Compound, System, Method, Remark, "Integrated IR intensity of a single line as high as the loss peak, per cell [km/mol]"
otherwise adsorbate-free Si(001)(2×1), "loss peak (mostly the Ge-H stretch of GeH bonded to three Si) in the infrared difference spectrum (after less before, reacting groups only, field normal to the surface, 20 cm-1 line width) of the step Cl* + H* → HCl(g) (at neighbouring atoms of two dimers in one row (Ge-Cl and Ge-H)), supercell cross-section 2.4 nm²", r2SCAN+rVV10, "not checked against measurements; this method's intensities are noisy on Si and Ge, and weak ones by twofold or more; the product may have lower forms", 15
amorphous SiO2 surface carrying 4.1 × 10¹⁴ OH/cm², "loss peak (mostly the O-H stretch of hydrogen-bonded OH bonded to Si) in the infrared difference spectrum (after less before, reacting groups only, field normal to the surface, 20 cm-1 line width) of the step O-H* + O-SiH3* → (O)2SiH2* + H2 (earlier: SiH3(NiPr2) binds at O-H and loses NiPr2 as HNiPr2), supercell cross-section 1.5 nm²", r2SCAN+rVV10, "not checked against measurements; one small patch, and a learned potential made the glass; the product may have lower forms", 16